| compound | system | functional | remark | result |
|---|---|---|---|---|
| a free-standing (101) film of 6 cation layers cut from tetragonal (P42/nmc) HfO2 | indexed on a 3.6 × 3.6 × 5.2 Å cell, with 2 H2O taken up on each face per 45 Å² cell | one-shot HSE06 on r2SCAN+rVV10 orbitals and geometries | not checked against measurements; sensitive to the arrangement of H; the k-mesh can miss a band edge | ionization potential (IP) at the face with the higher vacuum level 7.72 eV; IP (surface with the lower vacuum level) 7.64 eV; electron affinity (EA) at the higher-vacuum-level face 1.73 eV; electron affinity relative to the lower of the film's two vacuum levels 1.65 eV; calculated band gap E$_g$ (counting any surface states) 5.99 eV |
| t-ZrO$_2$ (100) slab in vacuum (P42/nmc, 8 cation layers) | indexed with a = 3.6 Å, b = 3.6 Å, c = 5.2 Å, coverage of 3 HCl per 37 Å² on each surface | one-shot HSE06 on r2SCAN+rVV10 orbitals and geometries | not checked against measurements; some molecules are loosely bound and turn easily; sensitive to the arrangement of H; the k-mesh can miss a band edge | average ionization potential of the two surfaces 8.52 eV; average electron affinity (EA) of the top and bottom surfaces 3.36 eV; calculated band gap E$_g$ (counting any surface states) 5.16 eV |
| t-Hf$_{0.5}$Zr$_{0.5}$O$_2$ (101) slab in vacuum (P42/nmc, 5 cation layers) | 1×2 periodicity, adsorbate-free, plane-by-plane Hf/Zr alternation, hkl relative to a 3.6 × 3.6 × 5.2 Å cell | r2SCAN+rVV10 | the same calculation in HSE06 missed its lab check; the k-mesh can miss a band edge | bulk-referenced ionization potential on the side with the higher vacuum level 7.60 eV; ionisation energy I from bulk E$_v$ at the face with lower E$_{vac}$ 7.57 eV |